With r2SCAN+rVV10, we obtain for the reaction O-H* + SiH3(NiPr2) → O-SiH2(NiPr2)* + H2 (SiH3(NiPr2) = (diisopropylamino)silane) on methyl-functionalized amorphous SiO2 (model of SiOCH) with 2.8 Si-CH3/nm² and 1.4 OH/nm² (supercell area of 1.45 nm²) (remark: one patch of a glass that a learned potential made; the slab may have a lower form) a newly formed Si-O bond length in the product of 1.65 Å.